Relaxed structures from a DFT study of interstitial O near the interface of HfO2 on Si(001)

They can include metastable forms and reference structures, such as a clean host or a free molecule. Learned potentials proposed many of the starting structures, and made any amorphous part.

A periodic cell (H4Hf39O91Si104, charge -2), relaxed in r2SCAN:
238
Lattice="10.8885 0 0 0 10.8885 0 -0.3885 -0.5417 31.6355" pbc="T T T"
O 1.304 9.35 0.155
O 1.183 4.152 0.261
Si 7.616 8.371 0.398
Si 0.143 10.49 0.416
Si 5.326 10.689 0.437
Si 2.396 3.078 0.556
Si 7.418 3.178 0.748
Si 5.809 4.976 0.741
Si 10.863 5.193 0.665
Si 2.363 8.224 0.709
Si 1.219 1.322 1.688
Si 9.301 9.483 1.696
Si 6.503 1.33 1.839
Si 9.287 4.032 1.926
Si 3.953 4.115 1.942
Si 6.672 6.796 1.912
Si 3.897 9.505 1.899
Si 1.115 6.752 1.99
Si 7.989 -0.014 3.108
Si 10.704 2.61 3.147
Si 2.527 0.028 3.188
Si 5.258 8.13 3.236
Si 10.596 8.159 3.208
Si 5.192 2.657 3.285
Si 2.566 5.452 3.283
Si 8.035 5.476 3.3
Si 9.329 1.312 4.543
Si 1.166 4.025 4.537
Si 1.127 9.534 4.526
Si 6.641 9.527 4.532
Si 3.847 1.327 4.644
Si 6.605 4.068 4.574
Si 3.886 6.817 4.634
Si 9.355 6.815 4.669
Si 5.265 -0.029 5.916
Si 10.667 -0.022 5.92
Si 7.987 2.695 5.899
Si 5.244 5.431 5.94
Si 10.735 5.413 5.925
Si 2.493 8.181 5.914
Si 7.959 8.18 5.943
Si 2.501 2.709 5.955
Si 1.13 1.346 7.285
Si 6.618 1.344 7.282
Si 3.878 4.079 7.306
Si 9.346 4.061 7.261
Si 1.178 6.792 7.302
Si 6.601 6.808 7.285
Si 3.881 9.514 7.267
Si 9.319 9.523 7.31
Si 2.524 -0.006 8.59
Si 5.254 2.713 8.626
Si 10.679 2.715 8.632
Si 7.988 5.444 8.583
Si 5.223 8.149 8.622
Si 10.68 8.147 8.635
Si 7.964 -0.004 8.657
Si 2.533 5.442 8.666
Si 3.855 1.356 9.961
Si 9.33 1.372 10.007
Si 1.145 4.072 10.01
Si 6.639 4.103 9.956
Si 3.906 6.795 10.024
Si 9.316 6.778 9.989
Si 1.176 9.529 9.962
Si 6.566 9.514 9.993
Si 5.196 0.017 11.309
Si 10.726 0.016 11.311
Si 2.519 2.701 11.34
Si 7.997 2.774 11.329
Si 5.283 5.413 11.337
Si 7.913 8.108 11.308
Si 2.525 8.179 11.316
Si 10.675 5.436 11.351
Si 9.31 9.513 12.546
Si 6.551 1.445 12.6
Si 3.921 4.035 12.677
Si 1.19 6.793 12.66
Si 3.837 9.564 12.699
Si 1.166 1.372 12.755
Si 9.352 4.09 12.779
Si 6.599 6.75 12.761
Si 7.964 0.066 13.766
Si 10.638 8.158 13.887
Si 2.593 5.422 13.973
Si 5.195 8.181 14.004
Si 2.511 0.015 14.132
Si 5.229 2.696 14.097
Si -0.118 2.778 14.157
Si 7.968 5.401 14.173
Si 6.662 9.608 15.117
Si 9.217 1.359 15.254
Si 1.017 9.509 15.331
Si 9.457 6.781 15.377
Si 3.717 6.945 15.373
Si 3.951 1.291 15.545
Si 1.361 4.146 15.521
Si 6.587 3.996 15.556
Si 8.095 8.348 16.392
Si 10.268 -0.243 16.515
Si 1.876 7.756 16.555
Si 5.549 -0.027 16.726
Si 7.667 2.284 16.74
Si 0.338 5.915 16.69
O 4.506 6.277 16.662
Si 2.964 2.955 16.9
O 9.136 9.517 17.179
O 6.623 1.107 17.314
Si 5.31 5.012 17.264
O 7.024 7.633 17.353
O 4.149 3.872 17.733
H 8.351 2.847 17.934
H 2.305 8.163 17.916
O 10.598 0.41 18.005
O 5.029 9.877 17.967
O 0.007 5.445 18.212
O 2.333 2.297 18.264
O 5.981 5.566 18.636
Hf 6.022 7.966 19.037
Hf 9.247 10.21 19.286
Hf 1.014 1.361 19.439
O 7.736 8.966 19.435
O 1.701 10.266 19.544
O 3.952 7.845 19.581
Hf 3.711 9.967 19.687
O 10.607 2.813 19.78
O 8.107 0.874 19.89
O 4.345 1.039 19.936
Hf 10.172 4.836 19.946
O 8.649 6.141 19.905
O 6.005 2.964 20.11
Hf 3.967 3.145 20.178
O 10.142 8.732 20.293
O 2.51 4.542 20.482
Hf 6.887 4.929 20.484
O 5.506 9.706 20.632
O 8.555 3.753 20.66
O 10.509 0.354 20.778
Hf 6.272 0.887 20.786
O 6.562 7.109 20.768
O 2.105 1.951 21.059
O 4.847 5.044 21.07
Hf 3.368 6.595 21.142
Hf 8.428 7.832 21.187
Hf 9.246 1.986 21.381
O 0.373 5.257 21.548
Hf 0.885 9.563 21.472
O 1.544 7.626 21.583
O 2.974 10.051 21.633
O 7.637 9.889 21.91
O 7.355 1.916 22.209
O 4.041 2.881 22.244
Hf 1.702 3.785 22.281
O 4.448 7.649 22.34
O 6.927 4.912 22.547
O 9.163 6.331 22.459
O -0.19 2.804 22.561
O 5.265 0.469 22.652
Hf 3.222 0.855 22.732
O 10.197 8.716 22.843
Hf 5.725 9.1 22.758
O 3.051 5.425 22.944
Hf 0.188 6.745 23.008
Hf 5.028 4.517 23.23
O 1.094 -0.264 23.267
O 7.439 7.951 23.267
O 9.263 0.748 23.415
O 2.067 2.24 23.689
Hf 8.643 9.742 23.728
Hf 7.859 5.998 24.044
Hf 0.238 1.468 24.098
Hf 6.808 1.476 24.113
O 0.887 5.031 24.077
O 5.965 3.217 24.421
O 1.662 7.723 24.35
O 6.697 10.348 24.44
O 3.332 -0.26 24.493
O 5.745 5.979 24.538
O 4.996 8.58 24.767
O 9.97 6.651 24.865
Hf 2.64 5.989 24.967
O 3.679 4.238 25.108
O 8.572 4.41 25.244
Hf 1.683 9.572 25.272
O 0.275 2.856 25.55
O 5.163 1.313 25.632
O 8.874 9.606 25.721
O 0.761 0.4 25.806
O 8.018 1.507 25.782
Hf 10.549 4.803 25.791
O 7.681 7.037 25.866
Hf 4.797 10.259 25.914
Hf 5.705 7.248 26.114
Hf 4.421 2.99 26.411
O 3.689 6.836 26.5
O 1.444 5.668 26.572
Hf 9.445 7.768 26.59
O 0.371 8.716 26.727
O 3.066 9.493 26.798
Hf 7.838 3.272 26.883
O 5.98 4.169 26.914
O 6.244 9.184 27.072
Hf 8.033 -0.156 27.336
Hf 0.513 1.823 27.371
O 2.547 2.682 27.353
O 9.816 3.382 27.378
O 9.924 5.992 27.536
O 9.844 0.498 27.868
O 4.523 0.301 27.968
O 7.126 1.677 28.046
O 6.147 6.716 28.13
Hf 2.399 6.682 28.152
O 8.935 8.9 28.231
O 1.458 0.223 28.565
O 3.723 5.27 28.674
Hf -0.052 9.725 28.72
O 4.769 2.932 28.787
O 7.861 4.306 28.764
Hf 3.136 9.936 28.84
Hf 5.894 4.873 28.909
Hf 10.146 4.63 29.045
O 1.641 8.468 29.012
O 0.573 2.974 29.1
O 6.949 -0.474 29.214
Hf 2.548 3.612 29.171
O 1.253 5.37 29.199
O 4.332 8.365 29.201
Hf 6.329 8.459 29.211
Hf 5.665 1.148 29.31
O 7.47 7.346 30.5
O 10.212 10.268 30.524
O 4.398 -0.088 30.623
O 2.79 2.429 30.759
O 5.367 4.867 30.81
H 7.216 2.305 30.889
O 9.789 5.139 30.917
H 2.631 7.005 31.187
O 6.043 8.989 31.561

A periodic cell (H4Hf39O91Si104, charge -2), relaxed in r2SCAN:
238
Lattice="10.8885 0 0 0 10.8885 0 -0.3885 -0.5417 31.6355" pbc="T T T"
O 1.343 9.363 0.157
O 1.207 4.166 0.262
Si 7.639 8.385 0.394
Si 0.165 10.485 0.411
Si 5.358 10.71 0.441
Si 2.41 3.081 0.56
Si 5.834 4.979 0.736
Si 10.876 5.196 0.66
Si 2.396 8.231 0.71
Si 7.447 3.183 0.75
Si 1.237 1.324 1.691
Si 9.329 9.484 1.704
Si 6.535 1.34 1.854
Si 9.313 4.035 1.936
Si 3.98 4.116 1.942
Si 6.7 6.802 1.908
Si 3.932 9.512 1.901
Si 1.141 6.757 1.985
Si 8.022 -0.008 3.122
Si 2.557 0.034 3.192
Si 10.733 2.615 3.16
Si 5.292 8.135 3.244
Si 10.631 8.164 3.217
Si 5.223 2.667 3.297
Si 2.595 5.457 3.286
Si 8.062 5.485 3.307
Si 1.2 4.029 4.548
Si 1.163 9.539 4.537
Si 6.676 9.529 4.545
Si 9.364 1.315 4.56
Si 6.638 4.076 4.588
Si 3.923 6.819 4.644
Si 3.88 1.331 4.652
Si 9.389 6.818 4.678
Si 5.301 -0.024 5.93
Si 10.708 -0.018 5.939
Si 8.021 2.703 5.916
Si 10.77 5.417 5.941
Si 2.535 8.19 5.93
Si 2.536 2.713 5.971
Si 5.282 5.435 5.964
Si 7.999 8.185 5.96
Si 1.171 1.349 7.308
Si 6.654 1.349 7.3
Si 3.915 4.076 7.329
Si 9.382 4.066 7.284
Si 1.22 6.795 7.314
Si 6.647 6.814 7.309
Si 3.924 9.521 7.293
Si 9.363 9.523 7.332
Si 2.568 0.003 8.626
Si 8.034 5.452 8.618
Si 8.005 0 8.677
Si 5.292 2.708 8.657
Si 10.721 2.72 8.657
Si 2.576 5.45 8.685
Si 5.269 8.155 8.651
Si 10.732 8.15 8.658
Si 3.902 1.355 10.015
Si 9.371 1.372 10.028
Si 1.194 4.079 10.031
Si 6.673 4.107 9.979
Si 9.383 6.78 10.024
Si 1.228 9.525 9.993
Si 6.617 9.519 10.024
Si 3.951 6.799 10.051
Si -0.115 0.015 11.329
Si 8.029 2.777 11.341
Si 7.982 8.121 11.335
Si 5.241 -0.003 11.367
Si 2.568 2.731 11.38
Si 5.323 5.419 11.373
Si 10.744 5.436 11.398
Si 2.58 8.177 11.358
Si 6.586 1.46 12.625
Si 9.378 9.516 12.589
Si 3.957 4.069 12.745
Si 1.274 6.786 12.723
Si 1.211 1.378 12.759
Si 9.386 4.084 12.787
Si 6.671 6.753 12.773
Si 3.899 9.519 12.776
Si 8.012 0.082 13.771
Si 10.708 8.152 13.922
Si 2.564 0.037 14.134
Si 5.277 2.713 14.129
Si -0.102 2.76 14.149
Si 2.674 5.462 14.102
Si 5.276 8.119 14.077
Si 8.017 5.394 14.181
Si 6.705 9.636 15.118
Si 9.247 1.359 15.277
Si 1.107 9.512 15.326
Si 9.487 6.791 15.391
Si 1.344 4.121 15.513
Si 3.974 1.315 15.574
Si 6.611 4.044 15.587
Si 4.023 6.773 15.597
Si 8.122 8.365 16.382
Si 10.318 -0.257 16.511
Si 2.305 8.009 16.615
Si 5.586 -0.005 16.732
Si 7.697 2.319 16.758
Si 0.211 5.747 16.764
Si 2.926 2.984 16.886
Si 5.168 5.211 17.083
O 9.184 9.505 17.182
O 6.653 1.133 17.313
O 1.272 6.909 17.28
O 7.011 7.662 17.312
O 4.048 4.036 17.591
H 2.799 8.884 17.714
O 10.595 0.433 17.999
H 8.388 2.848 17.96
O 5.096 9.9 17.985
O 10.526 5.063 18.097
O 2.362 2.359 18.312
O 5.764 5.759 18.523
Hf 5.984 7.995 18.993
Hf 9.23 10.211 19.271
Hf 0.981 1.384 19.432
O 7.717 8.967 19.413
O 1.646 10.293 19.549
O 3.899 7.851 19.565
Hf 3.657 9.96 19.647
O 10.546 2.785 19.846
O 8.067 0.86 19.88
O 4.294 1.037 19.92
O 8.548 6.138 19.869
O 5.939 2.994 20.023
Hf 10.042 4.8 19.978
Hf 3.903 3.146 20.148
O 10.102 8.724 20.29
Hf 6.788 4.953 20.418
O 2.452 4.544 20.467
O 5.454 9.711 20.615
Hf 6.218 0.877 20.749
O 8.452 3.74 20.654
O 6.493 7.135 20.742
O 10.468 0.347 20.776
O 4.785 5.052 21.027
O 2.061 1.951 21.061
Hf 3.313 6.6 21.11
Hf 8.364 7.838 21.164
Hf 9.192 1.964 21.381
O 0.326 5.26 21.53
Hf 0.843 9.567 21.461
O 1.498 7.628 21.571
O 2.936 10.048 21.608
O 7.585 9.882 21.894
O 7.284 1.914 22.172
O 4.019 2.873 22.21
Hf 1.643 3.79 22.262
O 4.39 7.643 22.325
O 9.119 6.329 22.423
O 6.868 4.944 22.478
O 5.223 0.46 22.633
O -0.252 2.811 22.57
Hf 3.183 0.853 22.707
Hf 5.67 9.091 22.728
O 10.154 8.719 22.842
O 3.013 5.413 22.923
Hf 0.142 6.746 22.986
Hf 4.991 4.513 23.197
O 7.392 7.946 23.248
O 1.056 -0.268 23.257
O 9.209 0.748 23.391
O 2.026 2.238 23.669
Hf 8.594 9.737 23.71
Hf 7.811 5.994 24.01
Hf 0.2 1.466 24.083
Hf 6.76 1.476 24.08
O 0.847 5.029 24.056
O 1.626 7.717 24.338
O 5.967 3.235 24.376
O 6.644 10.345 24.434
O 3.296 -0.267 24.474
O 5.704 5.974 24.514
O 9.924 6.645 24.84
O 4.951 8.571 24.752
Hf 2.605 5.979 24.939
O 3.645 4.223 25.092
O 8.532 4.407 25.211
Hf 1.653 9.568 25.253
O 0.243 2.849 25.54
O 5.109 1.332 25.593
O 8.841 9.604 25.702
O 0.724 0.391 25.794
O 7.975 1.503 25.757
Hf 10.504 4.795 25.766
O 7.639 7.028 25.841
Hf 4.778 10.263 25.882
Hf 5.663 7.243 26.097
Hf 4.365 2.984 26.414
O 1.4 5.65 26.543
O 3.648 6.816 26.487
Hf 9.403 7.762 26.566
O 0.338 8.701 26.717
Hf 7.788 3.273 26.847
O 3.047 9.483 26.779
O 5.93 4.17 26.893
O 6.218 9.188 27.049
Hf 7.997 -0.15 27.31
Hf 0.471 1.816 27.36
O 2.498 2.683 27.354
O 9.766 3.371 27.355
O 9.882 5.983 27.511
O 4.491 0.314 27.943
O 9.811 0.485 27.859
O 7.093 1.686 28.02
Hf 2.329 6.657 28.118
O 6.109 6.721 28.119
O 8.894 8.889 28.214
O 1.427 0.211 28.548
O 7.82 4.314 28.741
O 3.668 5.274 28.683
Hf -0.079 9.713 28.698
O 4.729 2.939 28.772
Hf 3.119 9.922 28.806
Hf 5.848 4.875 28.89
Hf 10.079 4.617 29.027
O 1.63 8.452 28.987
O 0.517 2.963 29.095
O 6.931 -0.458 29.187
Hf 2.491 3.609 29.172
O 1.192 5.357 29.176
O 4.362 8.424 29.236
Hf 6.35 8.467 29.195
Hf 5.631 1.154 29.289
O 7.488 7.359 30.496
O 10.215 10.236 30.519
O 4.426 -0.045 30.644
O 2.776 2.424 30.75
O 5.374 4.863 30.803
H 7.246 2.302 30.896
O 9.779 5.117 30.915
H 2.659 7.012 31.186
O 6.08 9.015 31.569

A periodic cell (H4Hf39O91Si104, charge -1, net moment 1 μB), relaxed in r2SCAN:
238
Lattice="10.8885 0 0 0 10.8885 0 -0.3885 -0.5417 31.6355" pbc="T T T"
O 1.318 9.352 0.158
O 1.188 4.149 0.27
Si 7.632 8.376 0.397
Si 0.153 10.487 0.408
Si 5.345 10.697 0.433
Si 2.404 3.076 0.551
Si 7.434 3.18 0.741
Si 5.821 4.976 0.734
Si 10.869 5.192 0.658
Si 2.378 8.223 0.697
Si 1.227 1.321 1.683
Si 9.315 9.485 1.696
Si 6.519 1.336 1.838
Si 9.296 4.033 1.925
Si 3.964 4.115 1.935
Si 6.684 6.798 1.907
Si 3.912 9.505 1.888
Si 1.127 6.753 1.978
Si 8 -0.013 3.109
Si 10.716 2.611 3.146
Si 2.538 0.025 3.182
Si 5.27 8.132 3.232
Si 10.612 8.159 3.204
Si 5.205 2.662 3.283
Si 2.575 5.452 3.277
Si 8.043 5.476 3.299
Si 9.339 1.314 4.539
Si 1.177 4.027 4.533
Si 1.139 9.534 4.521
Si 6.651 9.528 4.529
Si 3.859 1.328 4.634
Si 6.614 4.07 4.573
Si 3.895 6.818 4.625
Si 9.367 6.816 4.661
Si 5.276 -0.029 5.916
Si 10.68 -0.023 5.918
Si 7.993 2.698 5.9
Si 5.252 5.431 5.94
Si 10.744 5.412 5.926
Si 2.502 8.182 5.914
Si 7.969 8.181 5.942
Si 2.51 2.71 5.952
Si 1.14 1.348 7.282
Si 6.626 1.345 7.282
Si 3.885 4.079 7.304
Si 9.352 4.064 7.261
Si 1.186 6.793 7.301
Si 6.61 6.809 7.281
Si 3.89 9.515 7.266
Si 9.33 9.523 7.309
Si 2.53 -0.005 8.595
Si 5.263 2.715 8.632
Si 10.69 2.716 8.634
Si 7.992 5.443 8.588
Si 10.689 8.149 8.641
Si 5.232 8.15 8.625
Si 7.972 -0.005 8.661
Si 2.539 5.441 8.67
Si 3.862 1.357 9.965
Si 9.34 1.372 10.007
Si 1.153 4.07 10.014
Si 6.647 4.101 9.961
Si 3.914 6.796 10.024
Si 9.322 6.778 9.991
Si 1.185 9.53 9.965
Si 6.573 9.513 9.996
Si 5.204 0.016 11.319
Si 10.736 0.017 11.32
Si 8.005 2.773 11.336
Si 5.29 5.414 11.346
Si 7.918 8.109 11.319
Si 2.533 8.18 11.323
Si 2.524 2.7 11.35
Si 10.677 5.433 11.358
Si 6.561 1.444 12.605
Si 9.318 9.515 12.553
Si 3.925 4.038 12.684
Si 1.189 6.798 12.66
Si 3.844 9.561 12.707
Si 1.172 1.372 12.765
Si 9.353 4.09 12.788
Si 6.603 6.751 12.771
Si 7.971 0.065 13.785
Si 10.644 8.161 13.906
Si 2.592 5.428 13.981
Si 5.199 8.18 14.02
Si 2.516 0.013 14.146
Si 5.241 2.698 14.106
Si -0.114 2.777 14.171
Si 7.97 5.399 14.189
Si 6.672 9.601 15.132
Si 9.225 1.358 15.271
Si 1.026 9.508 15.349
Si 9.461 6.776 15.393
Si 3.716 6.946 15.385
Si 3.96 1.292 15.548
Si 1.367 4.143 15.526
Si 6.595 3.993 15.574
Si 8.098 8.341 16.417
Si 10.273 -0.246 16.534
Si 1.88 7.754 16.576
Si 5.554 -0.027 16.74
Si 0.344 5.908 16.708
O 4.503 6.261 16.658
Si 7.676 2.282 16.76
Si 2.965 2.945 16.909
O 9.143 9.511 17.186
O 6.63 1.105 17.321
Si 5.308 5.005 17.278
O 7.015 7.628 17.36
O 4.149 3.861 17.73
H 2.31 8.151 17.937
O 10.599 0.406 18.017
H 8.361 2.845 17.952
O 5.025 9.878 17.967
O 0.016 5.435 18.223
O 2.32 2.276 18.251
O 5.976 5.56 18.646
Hf 6.024 7.963 19.06
Hf 9.254 10.206 19.303
O 7.745 8.959 19.437
Hf 1.02 1.357 19.457
O 1.703 10.259 19.548
O 3.955 7.839 19.584
Hf 3.712 9.964 19.698
O 10.611 2.808 19.788
O 8.114 0.871 19.894
O 4.353 1.032 19.938
O 8.651 6.134 19.903
Hf 10.174 4.83 19.962
O 6.017 2.957 20.11
Hf 3.982 3.139 20.208
O 10.151 8.722 20.298
O 2.52 4.533 20.49
Hf 6.894 4.92 20.495
O 5.515 9.693 20.628
O 8.562 3.748 20.676
O 10.514 0.346 20.789
Hf 6.28 0.874 20.791
O 6.568 7.102 20.78
O 2.118 1.946 21.068
O 4.856 5.033 21.082
Hf 3.372 6.586 21.15
Hf 8.438 7.825 21.194
Hf 9.25 1.978 21.394
Hf 0.891 9.553 21.48
O 0.382 5.251 21.554
O 1.552 7.618 21.59
O 2.98 10.044 21.638
O 7.646 9.883 21.909
O 7.355 1.909 22.212
O 4.061 2.865 22.26
Hf 1.705 3.779 22.292
O 4.452 7.643 22.343
O 9.17 6.321 22.458
O -0.183 2.799 22.568
O 6.935 4.904 22.553
O 5.271 0.45 22.655
Hf 3.228 0.843 22.745
O 10.202 8.708 22.844
Hf 5.733 9.089 22.763
O 3.06 5.416 22.949
Hf 0.194 6.739 23.015
Hf 5.039 4.509 23.243
O 1.1 -0.274 23.274
O 7.449 7.946 23.271
O 9.269 0.744 23.414
O 2.073 2.232 23.695
Hf 8.65 9.738 23.731
Hf 7.866 5.994 24.047
Hf 0.244 1.459 24.104
Hf 6.811 1.47 24.117
O 0.893 5.023 24.08
O 5.989 3.219 24.437
O 1.666 7.715 24.356
O 6.707 10.341 24.447
O 3.334 -0.272 24.5
O 5.75 5.976 24.54
O 5.003 8.574 24.768
O 9.973 6.644 24.866
Hf 2.647 5.981 24.969
O 3.686 4.228 25.11
O 8.579 4.405 25.241
Hf 1.688 9.563 25.278
O 5.161 1.309 25.62
O 0.281 2.847 25.554
O 8.89 9.601 25.722
O 0.765 0.389 25.812
O 8.027 1.501 25.781
Hf 10.552 4.793 25.79
O 7.684 7.029 25.87
Hf 4.807 10.253 25.913
Hf 5.707 7.242 26.116
Hf 4.424 2.981 26.415
O 3.691 6.829 26.504
O 1.446 5.654 26.571
Hf 9.447 7.76 26.592
O 0.38 8.702 26.741
O 3.077 9.481 26.802
Hf 7.836 3.272 26.873
O 5.977 4.171 26.915
O 6.255 9.183 27.071
Hf 8.04 -0.156 27.33
Hf 0.515 1.816 27.375
O 2.548 2.678 27.355
O 9.813 3.372 27.377
O 9.928 5.982 27.534
O 9.85 0.489 27.872
O 4.526 0.305 27.961
O 7.126 1.679 28.036
Hf 2.384 6.671 28.145
O 6.15 6.716 28.131
O 8.935 8.892 28.233
O 1.463 0.216 28.569
O 3.717 5.274 28.681
Hf -0.044 9.716 28.714
O 4.769 2.935 28.788
O 7.861 4.306 28.762
Hf 3.147 9.928 28.834
Hf 5.894 4.874 28.903
Hf 10.137 4.619 29.041
O 1.657 8.46 29.019
O 0.572 2.968 29.104
O 6.96 -0.466 29.212
Hf 2.547 3.611 29.168
O 1.245 5.363 29.201
O 4.37 8.394 29.229
Hf 6.36 8.463 29.201
Hf 5.668 1.149 29.3
O 7.49 7.348 30.505
O 10.214 10.259 30.523
O 4.417 -0.067 30.635
O 2.795 2.428 30.759
O 5.371 4.869 30.809
H 7.245 2.305 30.89
O 9.786 5.133 30.918
H 2.647 7.002 31.179
O 6.069 9.002 31.576

A periodic cell (H4Hf39O91Si104), relaxed in r2SCAN:
238
Lattice="10.8885 0 0 0 10.8885 0 -0.3885 -0.5417 31.6355" pbc="T T T"
O 1.323 9.357 0.156
O 1.186 4.15 0.273
Si 7.638 8.383 0.39
Si 0.155 10.489 0.397
Si 5.355 10.706 0.424
Si 2.403 3.079 0.54
Si 10.867 5.195 0.648
Si 7.44 3.186 0.729
Si 5.824 4.98 0.723
Si 2.385 8.226 0.68
Si 1.229 1.323 1.671
Si 9.32 9.488 1.689
Si 6.526 1.344 1.829
Si 9.296 4.036 1.917
Si 3.966 4.118 1.923
Si 6.688 6.801 1.895
Si 3.918 9.508 1.872
Si 1.131 6.757 1.961
Si 8.004 -0.008 3.098
Si 10.719 2.614 3.134
Si 2.542 0.027 3.166
Si 5.273 8.136 3.219
Si 10.619 8.163 3.191
Si 5.21 2.667 3.27
Si 2.577 5.455 3.262
Si 8.044 5.48 3.288
Si 9.342 1.319 4.526
Si 1.179 4.031 4.517
Si 1.144 9.537 4.506
Si 6.654 9.531 4.514
Si 3.863 1.33 4.615
Si 6.616 4.075 4.56
Si 3.897 6.822 4.607
Si 9.371 6.819 4.644
Si 5.279 -0.026 5.905
Si 10.684 -0.021 5.906
Si 2.513 2.713 5.937
Si 7.993 2.703 5.89
Si 5.253 5.434 5.929
Si 10.746 5.415 5.915
Si 2.504 8.186 5.903
Si 7.973 8.185 5.93
Si 9.352 4.069 7.249
Si 1.144 1.352 7.267
Si 6.626 1.35 7.272
Si 3.886 4.081 7.292
Si 1.186 6.796 7.29
Si 6.611 6.813 7.266
Si 3.891 9.519 7.253
Si 9.333 9.526 7.296
Si 2.531 0 8.592
Si 5.264 2.718 8.631
Si 10.693 2.719 8.629
Si 7.99 5.446 8.585
Si 5.234 8.154 8.62
Si 10.69 8.154 8.64
Si 7.974 -0.003 8.659
Si 2.538 5.443 8.666
Si 3.863 1.361 9.963
Si 9.345 1.375 10.002
Si 1.154 4.072 10.011
Si 6.649 4.103 9.961
Si 3.915 6.799 10.018
Si 9.319 6.782 9.987
Si 1.187 9.534 9.962
Si 6.574 9.515 9.992
Si 5.206 0.016 11.328
Si 10.738 0.021 11.329
Si 8.007 2.774 11.342
Si 7.917 8.113 11.331
Si 2.535 8.182 11.329
Si 2.522 2.703 11.36
Si 5.289 5.419 11.354
Si 10.672 5.434 11.365
Si 6.564 1.446 12.611
Si 9.318 9.519 12.56
Si 3.922 4.045 12.691
Si 1.181 6.806 12.661
Si 3.845 9.56 12.715
Si 1.17 1.375 12.776
Si 9.348 4.092 12.798
Si 6.6 6.755 12.782
Si 7.97 0.068 13.806
Si 10.642 8.165 13.927
Si 2.583 5.437 13.991
Si 5.197 8.182 14.038
Si 5.245 2.703 14.117
Si 2.515 0.014 14.159
Si -0.117 2.78 14.187
Si 7.966 5.399 14.207
Si 6.674 9.599 15.147
Si 9.226 1.36 15.289
Si 9.458 6.775 15.41
Si 3.708 6.951 15.397
Si 1.027 9.511 15.366
Si 1.366 4.145 15.533
Si 3.963 1.295 15.55
Si 6.596 3.993 15.591
Si 8.094 8.337 16.44
Si 10.271 -0.247 16.551
Si 1.877 7.757 16.596
Si 0.344 5.907 16.726
O 4.493 6.246 16.652
Si 5.55 -0.024 16.753
Si 7.677 2.284 16.78
Si 2.959 2.939 16.915
O 9.142 9.507 17.191
O 6.628 1.106 17.327
Si 5.298 5 17.291
O 6.997 7.627 17.363
O 4.14 3.853 17.728
O 10.592 0.405 18.027
H 8.362 2.847 17.97
H 2.309 8.151 17.956
O 5.01 9.881 17.964
O 2.297 2.256 18.231
O 0.018 5.429 18.233
O 5.964 5.559 18.653
Hf 6.019 7.961 19.082
Hf 9.253 10.204 19.319
O 7.748 8.952 19.435
Hf 1.019 1.356 19.473
O 3.95 7.835 19.585
O 1.698 10.254 19.55
Hf 3.706 9.963 19.706
O 10.608 2.806 19.792
O 8.114 0.872 19.896
O 4.356 1.029 19.938
O 8.646 6.128 19.899
Hf 10.169 4.825 19.977
O 6.023 2.954 20.108
Hf 3.992 3.135 20.236
O 10.154 8.715 20.301
O 2.524 4.526 20.496
Hf 6.895 4.913 20.506
O 5.517 9.682 20.621
O 8.563 3.745 20.691
O 10.512 0.342 20.796
Hf 6.281 0.864 20.795
O 6.569 7.097 20.79
O 2.124 1.944 21.073
O 4.858 5.025 21.093
Hf 3.368 6.58 21.155
Hf 8.442 7.821 21.199
Hf 9.247 1.973 21.406
Hf 0.89 9.545 21.486
O 0.386 5.249 21.558
O 1.552 7.614 21.593
O 2.979 10.039 21.64
O 7.648 9.88 21.904
O 7.349 1.904 22.214
O 4.074 2.851 22.275
Hf 1.702 3.777 22.3
O 4.45 7.64 22.343
O 9.171 6.314 22.454
O -0.182 2.796 22.571
O 6.938 4.897 22.559
O 5.27 0.433 22.655
Hf 3.228 0.833 22.755
O 10.2 8.703 22.843
Hf 5.734 9.08 22.765
O 3.061 5.411 22.952
Hf 0.193 6.736 23.018
O 1.1 -0.28 23.277
Hf 5.043 4.505 23.255
O 7.454 7.945 23.272
O 9.27 0.743 23.409
O 2.073 2.227 23.698
Hf 8.651 9.738 23.732
Hf 7.868 5.992 24.048
Hf 0.244 1.454 24.108
Hf 6.807 1.467 24.119
O 0.893 5.018 24.079
O 1.663 7.71 24.358
O 6.711 10.337 24.45
O 3.33 -0.281 24.503
O 6.002 3.223 24.453
O 5.749 5.978 24.539
O 5.003 8.572 24.765
O 9.971 6.642 24.864
Hf 2.647 5.978 24.969
O 3.688 4.224 25.109
O 8.579 4.403 25.236
Hf 1.686 9.557 25.281
O 5.152 1.306 25.605
O 0.281 2.843 25.555
O 8.899 9.599 25.721
O 0.763 0.382 25.814
O 8.03 1.498 25.776
Hf 10.55 4.787 25.787
O 7.682 7.026 25.871
Hf 4.809 10.251 25.91
Hf 5.704 7.239 26.115
Hf 4.422 2.977 26.413
O 3.688 6.826 26.503
O 1.443 5.647 26.567
Hf 9.443 7.756 26.591
O 0.382 8.692 26.75
O 3.08 9.473 26.803
Hf 7.83 3.274 26.863
O 5.97 4.176 26.914
O 6.259 9.184 27.067
Hf 8.041 -0.152 27.322
Hf 0.513 1.813 27.376
O 2.545 2.678 27.352
O 9.806 3.367 27.374
O 9.926 5.977 27.53
O 9.849 0.485 27.872
O 4.523 0.31 27.951
O 7.119 1.682 28.023
Hf 2.368 6.666 28.138
O 6.148 6.719 28.129
O 8.929 8.888 28.231
O 1.462 0.213 28.57
O 3.709 5.28 28.683
Hf -0.044 9.712 28.706
O 4.764 2.939 28.786
O 7.856 4.307 28.758
Hf 3.148 9.925 28.826
Hf 5.89 4.878 28.894
Hf 10.127 4.615 29.034
O 1.664 8.458 29.023
O 0.567 2.967 29.102
O 6.963 -0.457 29.208
Hf 2.543 3.614 29.16
O 1.236 5.361 29.201
O 4.393 8.419 29.247
Hf 6.377 8.469 29.189
Hf 5.664 1.153 29.287
O 7.5 7.353 30.504
O 10.208 10.257 30.518
O 4.425 -0.048 30.64
O 2.795 2.43 30.754
O 5.367 4.876 30.805
H 7.265 2.311 30.884
O 9.776 5.132 30.915
H 2.654 7.002 31.166
O 6.085 9.014 31.585
